Simulation summary

We ran r²SCAN+rVV10 on the etch step (*NH)2(*O)SiF + HF(g) + NH3(g) → (*NH)2SiF2 + *OH + NH3(g) (HF breaking the Si-O back bond, with NH3 as the proton's relay; NH in place of two of the site's O neighbours) on SiO2(101) surface in the α-cristobalite phase with a silanol number of 4.9 OH/nm² (single silanols) (1.63 nm² supercell) (remark: the saddle covers only a later part of the step; charges from the smooth valence density) and found that its q_Bader(reacting O) at the TS is -1.63 e, its q_Bader(reacting Si) at the TS is 3.18 e, its q_Bader(reacting F) at the TS is -0.82 e and its q_Bader(reacting N) at the TS is -1.33 e.

When F on O's site next to Ti on Hf's site in monoclinic HfO2 (space group P21/c) (on the O site with 3 Hf neighbours at a mean 2.08 Å, net spin 1 μB at charge 0 and 2 μB at charge -1) is calculated with HISS (remark: the host also self-traps holes; such values missed their lab check), the vertical optical emission energy, defect to valence band, charge -1 before capture is 4.37 eV and the vertical photoionization energy for hole emission from charge state 0 is 6.52 eV.